Simulation summary

[RPBE on r²SCAN geometries] platinum dialuminide (Fm-3m, No. 225), substitutional Mo impurity at the Al site (Mo_Al) (remark: not checked against measurements): heat of solution of molybdenum (references: bulk Mo and bulk Al) = 2.26 eV
[rev-vdW-DF2 on r²SCAN+rVV10 geometries] amorphous SiOₓ with x = 1.5 (modelled as Si44O66), one HF molecule, at one cell's lowest site, centred 2.68 Å from the nearest atom of the undisturbed glass, closest contact H to O 1.73 Å (remark: not checked against measurements; the glass is a bond-switching model): insertion energy (from the gas phase, negative when bound) = -0.49 eV
[PBEsol on r²SCAN geometries] additional iridium atom in the amorphous Y2O3 matrix, q = +3, E_F = E_g/2 above the VBM, average of the lowest-energy sites of all cells (remark: not checked against measurements; a learned potential made the glass; the glass settled further in some cells): incorporation energy with respect to bulk Ir = 2.87 eV, solution energy relative to an isolated Ir atom = -5.50 eV
[RPBE on r²SCAN geometries] vanadium aluminum carbide (P63/mmc, No. 194), substitutional Y impurity at the vanadium site (Y_V) (remark: not checked against measurements): heat of solution of yttrium (references: bulk Y and bulk V) = 2.23 eV
[PBEsol on r²SCAN geometries] an extra Ir atom in amorphous Zr2Al2O7, charge +2, Fermi level at mid-gap, mean over cells' lowest sites (remark: not checked against measurements; a learned potential made the glass): incorporation energy with respect to bulk Ir = 3.58 eV, solution energy relative to an isolated Ir atom = -4.80 eV
[r2SCAN] additional phosphorus atom in the amorphous Ru70Ta30 matrix, starting positions at the largest voids, after relaxation, mean over sites (remark: not checked against measurements; a learned potential made the glass): incorporation energy with respect to bulk P = -1.66 eV, solution energy at the saddle point of the lowest-barrier hop, relative to bulk P = -0.54 eV
[r²SCAN+rVV10 on r²SCAN geometries] additional palladium atom in the amorphous Si3N4 matrix, q = +1, E_F = E_g/2 above the VBM, average of the lowest-energy sites of all cells (remark: not checked against measurements; a learned potential made the glass; the guest binds to a flaw of the glass in some cells): incorporation energy with respect to bulk Pd = 2.00 eV, solution energy relative to an isolated Pd atom = -2.44 eV
[r2SCAN] titanium trialuminide (I4/mmm, No. 139), substitutional Os impurity at the Al site (Os_Al), lowest-energy inequivalent site (remark: not checked against measurements): heat of solution of osmium (references: bulk Os and bulk Al) = 0.46 eV
[PBEsol on r²SCAN geometries] an extra Pt atom in organosilicate glass (SiCOH) with CH2 as a quarter of its bridges, charge +1, Fermi level at mid-gap, mean over cells' lowest sites (remark: not checked against measurements; the glass is a bond-switching model): incorporation energy with respect to bulk Pt = 4.40 eV, solution energy relative to an isolated Pt atom = -2.01 eV
[PBEsol on r²SCAN geometries] iridium dioxide (P42/mnm, No. 136), substitutional Pt impurity at the Ir site (Pt_Ir) (remark: not checked against measurements): heat of solution of platinum (references: bulk Pt and bulk Ir) = 1.07 eV
[r2SCAN] additional vanadium atom in the amorphous W2C matrix, starting positions at the largest voids, after relaxation, mean over sites (remark: not checked against measurements; a learned potential made the glass; the glass settled further at some sites): incorporation energy with respect to bulk V = -0.49 eV
[PBEsol on r²SCAN geometries] an extra K atom in amorphous Ni50Ta50, relaxed from the largest voids, mean over sites (remark: not checked against measurements; a learned potential made the glass): incorporation energy with respect to bulk K = 5.88 eV, solution energy at the saddle point of the lowest-barrier hop, relative to bulk K = 7.28 eV
[RPBE on r²SCAN geometries] niobium mononitride (P-6m2, No. 187), substitutional Ga impurity at the N site (Ga_N) (remark: not checked against measurements): Ga impurity formation energy, referenced to bulk Ga and N2 = 7.03 eV
[PBEsol on rescaled r²SCAN geometries] hafnium diboride (P6/mmm, No. 191), carbon trapped by the boron vacancy, C with 3 B neighbors, incl. vacancy formation, μ_C from diamond, μ_B from pure B (remark: not checked against measurements): E_sol (no ZPE) = 1.92 eV
[r2SCAN] one Y interstitial in phosphorus-doped silica glass with one P per eight Si, q = +2, E_F = E_g/2 above the VBM, average of the lowest-energy sites of all cells (remark: not checked against measurements; the glass is a bond-switching model; charge or spin leaves the guest in some cells; an electronic state is unsure): incorporation energy with respect to bulk Y = -1.14 eV, solution energy relative to an isolated Y atom = -5.25 eV
[PBEsol on r²SCAN geometries] NiSi2 (Fm-3m), Be on Ni's site (remark: not checked against measurements): heat of solution of beryllium (references: bulk Be and bulk Ni) = 2.17 eV